DFT results

[r2SCAN+DMFT at 600 K with a fixed double counting] Re3Ni4 (I4/mmm, #139) (remark: with mostly assumed scattering): κe(600 K) from paramagnetic DMFT = 82.9 W/m-K
[HSE06] AgBSeS (Cc, #9): maximum directional lattice thermal conductivity κ_lat at T = 300 K (BTE with HSE06 force constants) = 1.71 W/m-K
[r2SCAN+rVV10] Sc4Co7Ge6 (Im-3m, #229): computed VBM–CBM gap = 0.00 eV
[PBEsol] Sr3Ag11 (Immm): density = 7.86 g cm⁻³, energy above the lowest-energy combination of other phases = 31 meV/atom, total density of states (TDOS) at EF = 0.32 per eV per atom